Calculated properties

Formula & Symmetry & System & Theory & Remark & ¹⁷O A-tensor eigenvalue of smallest magnitude [MHz] & Principal component of A(¹⁷O) with the second-largest magnitude [MHz] & ¹⁷O HFC principal value A$_{ii}$ (greatest in magnitude) [MHz] & Core-polarisation term of the isotropic ¹⁷O HFCC [MHz] \\
\hline
m-HfO$_2$ & - & Mo substituting for Hf (Mo$_{\mathrm{Hf}}$), charge -2, spin 1, about C1 symmetry, nucleus: O with 2 Hf at 1.98 to 2.07 Å and 1 Mo at 2.17 Å, 2.17 Å from the atom with the most spin & HSE06 hybrid DFT & this charge is never the stable one & 1.07 & 3.62 & 4.90 & 0.42 \\
quartz (SiO$_2$) & #154 & B–As complex (B$_{\mathrm{Si}}$–As$_{\mathrm{Si}}$), charge -1, spin 1/2, about C1 symmetry, nucleus: O with 1 Si at 1.60 Å and 1 As at 1.89 Å, 1.89 Å from the atom with the most spin & HSE06 hybrid DFT & this charge is never the stable one & -117 & -118 & -227 & 28.5 \\